Computed values

Compound & Symmetry & Theory & Result \\
\hline
CaPb$_2$IrO$_6$ & P2$_1$/c & r2SCAN & sizes of spin moments (with spin-orbit coupling, Ir) 0.84 μB \\
PuIr$_2$Si$_2$ & P4/nmm & r2SCAN & sizes of spin moments (with spin-orbit coupling, Pu) 4.49 μB \\
EuOsIrSi$_2$ & I$\bar{4}$m2 & r2SCAN & sizes of spin moments (with spin-orbit coupling, Eu) 6.63 μB; net spin moment (with spin-orbit coupling) 6.75 μB per formula unit \\
Na$_2$InUBr$_8$ & P2/m & r2SCAN+U & sizes of spin moments (with spin-orbit coupling, U) 2.65 μB; net spin moment (with spin-orbit coupling) 2.90 μB per formula unit \\
Rb$_4$SrPu$_3$O$_{12}$ & Im$\bar{3}$m & r2SCAN+U & sizes of spin moments (with spin-orbit coupling, Pu) 1.77 μB; net spin moment (with spin-orbit coupling) 5.65 μB per formula unit \\
AgMnTaS$_4$ & Imma & r2SCAN & sizes of spin moments (with spin-orbit coupling, Mn) 4.13 μB \\
Bi$_2$CuO$_4$ (copper bismuth oxide) & I4cm & r2SCAN & sizes of spin moments (with spin-orbit coupling, Cu) 0.59 μB \\
BiNiNpO6 & P-31c & r2SCAN+U & sizes of spin moments (with spin-orbit coupling, Ni) 1.66 μB \\
Cs$_5$Np$_2$F$_{12}$ & C2/m & r2SCAN & sizes of spin moments (with spin-orbit coupling, Np) 2.90 μB; net spin moment (with spin-orbit coupling) 6.74 μB per formula unit \\
PbFeNpO$_6$ & P$\bar{3}$1c & r2SCAN+U & sizes of spin moments (with spin-orbit coupling, Fe) 3.95 μB \\
Cs$_2$TaBr$_4$F$_2$ & C2/m & r2SCAN+rVV10 & sizes of spin moments (with spin-orbit coupling, Ta) 0.32 μB \\
RbMnNpO$_6$ & P312 & r2SCAN & sizes of spin moments (with spin-orbit coupling, Mn) 2.42 μB \\
Ni3Sb4O6F6 & I-43m & r2SCAN+U & sizes of spin moments (with spin-orbit coupling, Ni) 1.72 μB \\
CsZn2MnI8 (cesium zinc manganese iodide) & R-3 & r2SCAN+U+rVV10 & sizes of spin moments (with spin-orbit coupling, Mn) 4.58 μB; net spin moment (with spin-orbit coupling) 4.70 μB per formula unit \\
TaS2 & Fmm2 & r2SCAN+rVV10 & sizes of spin moments (with spin-orbit coupling, Ta) 0.28 μB; net spin moment (with spin-orbit coupling) 0.63 μB per formula unit \\
SrCuW$_2$O$_8$ & P$\bar{1}$ & r2SCAN+U & sizes of spin moments (with spin-orbit coupling, Cu) 0.70 μB \\
PbCu$_2$MnCl$_6$ & R$\bar{3}$ & r2SCAN+U & sizes of spin moments (with spin-orbit coupling, Mn) 4.49 μB \\
Pd$_6$PtAu & C2/m & r2SCAN & sizes of spin moments (with spin-orbit coupling, Pd) 0.21 μB; sizes of spin moments (with spin-orbit coupling, Pt) 0.32 μB; net spin moment (with spin-orbit coupling) 1.52 μB per formula unit \\
Ta2CoP & P21/m & r2SCAN & sizes of spin moments (with spin-orbit coupling, Co) 0.41 μB; net spin moment (with spin-orbit coupling) 0.47 μB per formula unit \\
FeIrS4 & P21/c & r2SCAN & sizes of spin moments (with spin-orbit coupling, Fe) 0.32 μB; net spin moment (with spin-orbit coupling) 0.38 μB per formula unit \\
Hf6FeRu5 & Immm & r2SCAN & sizes of spin moments (with spin-orbit coupling, Fe) 1.06 μB \\
K3NiNp2O9 & P3m1 & r2SCAN+U & sizes of spin moments (with spin-orbit coupling, Ni) 1.67 μB \\
Pt$_2$NiAl & Fm$\bar{3}$m & r2SCAN & sizes of spin moments (with spin-orbit coupling, Ni) 0.50 μB; net spin moment (with spin-orbit coupling) 0.41 μB per formula unit \\
KCrSnSe$_4$ & Pm & r2SCAN+rVV10 & sizes of spin moments (with spin-orbit coupling, Cr) 2.90 μB \\